Simulation summary

According to PET-MAD-S 1.6 (machine-learned potential), Cd<sub>2</sub>SSe<sub>2</sub>Sn (P-3m1) has a Hill-averaged shear modulus G<sub>H</sub> of 27.32 GPa, a VRH Young's modulus of 71.68 GPa, an elastic stiffness coefficient c<sub>11</sub> of 97.41 GPa, an elastic stiffness coefficient c<sub>12</sub> of 46.13 GPa, an elastic stiffness coefficient c<sub>13</sub> of 46.44 GPa and an elastic stiffness coefficient c<sub>33</sub> of 98.51 GPa. At the MACE-MPA-0 (machine-learned potential) level, Al<sub>2</sub>Cd<sub>3</sub>Se<sub>6</sub> (R3) shows a Hill-averaged shear modulus G<sub>H</sub> of 14.38 GPa, a VRH Young's modulus of 37.33 GPa, an elastic stiffness coefficient c<sub>11</sub> of 46.93 GPa, an elastic stiffness coefficient c<sub>12</sub> of 20.77 GPa, an elastic stiffness coefficient c<sub>13</sub> of 19.24 GPa and an elastic stiffness coefficient c<sub>33</sub> of 67.77 GPa. At the PET-OMat-S (machine-learned potential) level, Ba<sub>5</sub>Mn<sub>5</sub>O<sub>13</sub> (P4/m) shows a Hill-averaged shear modulus G<sub>H</sub> of 57.20 GPa, a VRH Young's modulus of 144.0 GPa, an elastic stiffness coefficient c<sub>11</sub> of 162.1 GPa, an elastic stiffness coefficient c<sub>12</sub> of 52.56 GPa, an elastic stiffness coefficient c<sub>13</sub> of 75.72 GPa and an elastic stiffness coefficient c<sub>33</sub> of 167.6 GPa. At the SevenNet-0 (machine-learned potential) level, SrCuAs (P4/nmm) shows a Hill-averaged shear modulus G<sub>H</sub> of 21.69 GPa, a VRH Young's modulus of 56.65 GPa, an elastic stiffness coefficient c<sub>11</sub> of 88.43 GPa, an elastic stiffness coefficient c<sub>12</sub> of 35.84 GPa, an elastic stiffness coefficient c<sub>13</sub> of 36.29 GPa and an elastic stiffness coefficient c<sub>33</sub> of 55.53 GPa. According to r2SCAN, CdCrGa<sub>2</sub>Rh<sub>4</sub> (P4/mmm) has a Hill-averaged shear modulus G<sub>H</sub> of 78.19 GPa, a VRH Young's modulus of 206.9 GPa, a max. atomic spin moment m<sub>s</sub> of 2.877 Bohr magnetons, a ν (Hill average) of 0.323, a longitudinal sound speed in the polycrystalline material of 5.349 km s⁻¹ and a v<sub>t</sub> (polycrystal) of 2.736 km s⁻¹. According to MACE-MPA-0 (machine-learned potential), V2WCr2 (R-3m) has a Hill-averaged shear modulus G<sub>H</sub> of 87.23 GPa, a VRH Young's modulus of 236.7 GPa, an elastic stiffness coefficient c<sub>11</sub> of 390.9 GPa, an elastic stiffness coefficient c<sub>12</sub> of 218.5 GPa, an elastic stiffness coefficient c<sub>13</sub> of 222.7 GPa and an elastic stiffness coefficient c<sub>33</sub> of 370.2 GPa. At the r2SCAN+rVV10 level, F<sub>7</sub>PSn (P-1) shows a Hill-averaged shear modulus G<sub>H</sub> of 16.41 GPa, a VRH Young's modulus of 41.02 GPa and a ν (Hill average) of 0.250. At the PET-OMat-S (machine-learned potential) level, CFe<sub>2</sub>SnW (P4/mmm) shows a Hill-averaged shear modulus G<sub>H</sub> of 80.43 GPa, a VRH Young's modulus of 207.1 GPa, an elastic stiffness coefficient c<sub>11</sub> of 277.1 GPa, an elastic stiffness coefficient c<sub>12</sub> of 101.3 GPa, an elastic stiffness coefficient c<sub>13</sub> of 72.83 GPa and an elastic stiffness coefficient c<sub>33</sub> of 430.5 GPa.